Calculated properties

the Mo(PhEt)2/purge/H₂O/purge sequence for thermal Mo ALD on Mo(111) (doses: 10 Pa for 2 s then 100 Pa for 10 s, with 5 s purges, PhEt: ethylbenzene) was studied in a mean-field microkinetic model on optB88-vdW//rev-vdW-DF2 (worse than guessing on published processes) (remark: this model missed its lab check; the precursor already loosens a ligand as it lands; the model has no sink for the precursor's carbon, so any that stays limits growth; saturation is unsure, as dense layers rebuild the surface; unlimited, CVD-like growth from an endless supply of gas, with solid MoC favoured), where its net Mo growth per cycle (300 °C) equals 66 atoms/nm². a Pb adatom on Cu(110) was studied in r2SCAN+rVV10, where its distance to the nearest Cu atom (at its lowest site) equals 2.72 Å, its height above the clean surface's outermost atom (at its lowest site) equals 1.58 Å, its Bader charge (at its lowest site) equals 0.23 e and its magnitude of its Hirshfeld spin moment (at its lowest site) equals 0.00 μB. Within DFT-HSE06, Zr on Hf's site next to a vacancy of O in monoclinic HfO2 (space group P21/c) (charge +1, spin 1/2, on the O site with 3 Hf at a mean 2.08 Å, about C1 symmetry, nucleus: Zr with 6 O at 2.03 to 2.24 Å, part of the defect and with the most spin) (remark: the isotropic part lacks core polarization) is found to have an axial ⁹¹Zr hyperfine coupling b (A∥ = a + 2b) of -14.6 MHz. Within r2SCAN on r2SCAN+rVV10 geometries, a Pca2_1 HfO₂ (010) slab in vacuum (6 cation layers) (polar axis c, 2×1 cell, bare, doped with 1 Al for Hf and 1 interstitial H per 53 Å² cell, dopants in the outermost cation layer at the face with the higher vacuum level before doping) (remark: not checked against measurements) is found to have a solution energy (taking up corundum and H2O and giving off monoclinic HfO2) of -1.076 eV per Al and a change on doping in the vacuum-level step (face with the higher vacuum level before doping minus face with the lower vacuum level before doping) of -0.95 eV. Within HSE06 on r2SCAN geometries, a Ga atom (bonded to 5 O; 3.53 Å from the defect) at an O vacancy holding one H (charge -1; as H on metal; the missing O was bonded to 1 In, 1 Ga and 2 Zn; nearest metals Zn at 1.5 Å, Ga at 1.7 Å, Zn at 2.0 Å, In at 2.6 Å and Ga at 3.5 Å) in amorphous In-Ga-Zn-O (In:Ga:Zn = 1:3:6) (remark: such values missed their lab check; a learned potential made the glass; metals trap two of the electrons, and in HSE06 such forms are almost never as stable as charge +1) is found to have a quadrupole coupling C_Q of ⁷¹Ga of 26.3 MHz. A substitutional Cr impurity at the Sn site in rutile SnO₂ (space group No. 136) (charge +2, spin 1, about C2v symmetry, nucleus: Sn with 6 O at 2.05 to 2.16 Å, 3.73 Å from the atom with the most spin, mean of 4 alike) was studied in DFT-HSE06 (remark: the isotropic part lacks core polarization), where its principal ¹¹⁹Sn hyperfine value (smallest in size) equals -21.6 MHz, its principal ¹¹⁹Sn hyperfine value (middle in size) equals -21.8 MHz and its principal ¹¹⁹Sn hyperfine value (largest in size) equals -25.8 MHz. Within rev-vdW-DF2, the band of the C-C stretch of CH bonded to two C and Ru (mixed with the bend of CH bonded to two C and two Ru; bend of CH bonded to two C and Ru; the 2nd highest in wavenumber of 3 such; one mode per cell) at the reacting site after the step RuCp2 → C10H9Ru* + H* (RuCp2 dissociates at a C-H bond of a ring) on p(2×2)-O on Ru(0001) at a quarter monolayer in hcp hollows (cell covering 1.0 square nanometres) (remark: the product may have lower forms) is found to have a mean length of the stretching bonds of 1.436 Å. Within r2SCAN on HSE06 geometries, the Ge–C complex (Ge_Ga–C_O) in beta-Ga₂O₃ (space group No. 12) (charge 0, spin 1/2, on the Ga site with 4 O at a mean 1.84 Å and the O site with 3 Ga at a mean 1.87 Å, about C1 symmetry, nucleus: Ge with 3 O at 1.79 to 1.81 Å and 1 C at 1.83 Å, part of the defect, 1.83 Å from the atom with the most spin) (remark: the isotropic part lacks core polarization) is found to have an isotropic ⁷³Ge hyperfine coupling a of 28.2 MHz and an axial ⁷³Ge hyperfine coupling b (A∥ = a + 2b) of -1.40 MHz.